Calculated properties

crystal & case & method & lowest unoccupied level of the slab (after the step, with any gaseous product gone, relative to vacuum) [eV] \\
\hline
SiO2(101) (α-cristobalite, 4.9 single silanols/nm²) & reaction O-H* + SiH3Cl → O-SiH3* + HCl (first ligand exchange), 1.63 nm² cell & HSE06-D3(BJ)//r2SCAN+rVV10 & -1.34 \\
(0001) face of β-Si3N4 bearing 6.0 NH2 and 6.0 NH per 100 Å² & reaction N-AlEt2* + N2H4 → N-AlEt(NHNH2)* + C2H6 (co-reactant's ligand exchange; following N-H* + AlEt3 → N-AlEt2* + C2H6; the grafted Al is bonded to one N and two NH2 of the surface), 1.50 nm² cell & HSE06-D3(BJ)//r2SCAN+rVV10 & -1.01 \\